DFT (PBEsol) gives a (110) slab of IrRh3 [Pmmm] (4.4 Å film) a vacuum work function of 5.4 eV. r2SCAN+D3(BJ) predicts that the (101) surface of IrO2 [P42/mnm] (12.9 Å film) has a vacuum work function of 5.3 eV. WC predicts that a (001) slab of Ba2Si [Pnma] (5.0 Å film) has a vacuum work function of 1.8 eV. hybrid DFT (HSE06) predicts that a (110) slab of La2ZnIn [P4/mmm] (5.3 Å film) (remark: doubtful: the cells may differ in a second way, such as a distortion that only some of them made, so their differences needn't come from the stated change) has a vacuum work function of 3.0 eV.